| formula | symmetry | case | functional | remark | binding energy to the dislocation (positive if they attract, Fermi level at mid-gap, charge +1 at the core and +3 in the bulk) [eV] |
|---|---|---|---|---|---|
| C1 Si1 | F-43m, no. 216 | B_i at the 90° C-core Shockley partial, Burgers vector 1/6⟨112⟩, line along ⟨110⟩, glide plane (111), core structure: glide set, with the double-period reconstruction, one defect per 12.3 Å of line | dielectric-dependent r2SCAN hybrid on r2SCAN geometries | the same calculation in r2SCAN missed its lab check in Si | 4.64 |